DFT results

| Crystal | Space group | Theory | Cell volume per atom [A^3/atom] |
|---|---|---|---|
| Ba₂ZrTiS₆ | P3m1 | r2SCAN+rVV10 | 24.1 |